First-principles data

Within MACE-MPA-0 (machine-learned potential), AsGa₃Sb₂ (space group No. 119) is found to have a volume of 27.7 Å3/atom.
AlMn₂O₆V (space group No. 146) was studied in r2SCAN meta-GGA (remark: not the ground state), where its total magnetic moment per atom equals 1.00 μB/atom.
As₄Mg₃Ni₃ (space group No. 215) was studied in AM05, where its computed energy band gap equals 0.00 eV.
Within DFT (PBE), CaCuP (space group No. 194) is found to have a volume of 18.7 Å3/atom.